First-principles data

DFT (LDA) run on In4Al3GaSe12 (R3), neutral In vacancy (site 3 of 4), 40-site supercell (remark: doubtful: the moment doesn't fit the electron count, so bands are partly filled on this k-mesh) finished: net spin moment of the cell = 1.106 μB, largest spin moment on one atom = 0.152 μB
DFT (r2SCAN) run on WMo3SeTe7 (P3m1), neutral Te vacancy (site 1 of 7), 36-atom cell finished: net spin moment of the cell = 2 μB, largest spin moment on one atom = 0.618 μB
rev-vdW-DF2 run on boron nitride (P3m1), substitutional Be impurity at the B site (site 1 of 2), 5.56% Be doping, +1% biaxial strain in the (0001) plane (remark: doubtful) finished: net spin moment of the cell = 0.366 μB, largest spin moment on one atom = 0.028 μB
PBE+D3(BJ) run on Hf2ZrSe6 (P-3m1), Bi substituting for Zr, 1 in 4 (remark: doubtful) finished: net spin moment of the cell = 0.475 μB, largest spin moment on one atom = 0.029 μB
r2SCAN+rVV10 run on stishovite (silica) (P42/mnm), substitutional N impurity at the O site, 1/16 substitution finished: net spin moment of the cell = 1 μB, largest spin moment on one atom = 0.593 μB
DFT (r2SCAN) run on NiTe2 (Pa-3), Cr substituting for Ni, 1 in 8 (remark: doubtful: the moment doesn't fit the electron count, so bands are partly filled on this k-mesh) finished: net spin moment of the cell = 4.448 μB, largest spin moment on one atom = 3.392 μB
LDA+U run on Na2Mn3O7 (P-1), H substituting for O (site 5 of 7), 1 in 14 finished: net spin moment of the cell = 19 μB, largest spin moment on one atom = 3.542 μB
DFT-PBEsol run on GeBiSbSe4, substitutional As impurity at the Se site (next to 3 Bi and 3 Sb) in a sheet, 1/16 substitution (remark: doubtful: the moment doesn't fit the electron count, so bands are partly filled on this k-mesh) finished: net spin moment of the cell = 0.551 μB, largest spin moment on one atom = 0.040 μB
DFT-PBEsol run on SnC3O8 (C2), substitutional Al impurity at the C site (site 2 of 2), 1/6 substitution finished: net spin moment of the cell = 1 μB, largest spin moment on one atom = 0.165 μB
DFT-PBE run on InGaCdO4 (R3m), neutral In vacancy, 28-atom cell finished: net spin moment of the cell = 3 μB, largest spin moment on one atom = 0.399 μB
DFT-PBEsol run on ordered Sn0.5Si0.5O2 (I-4), substitutional Ag impurity at the Si site, 1/5 substitution finished: net spin moment of the cell = 1 μB, largest spin moment on one atom = 0.157 μB
DFT-PBE run on ordered Ge1.5Si1.5N4 (R3), neutral Ge vacancy, 28-site supercell finished: net spin moment of the cell = 3.999 μB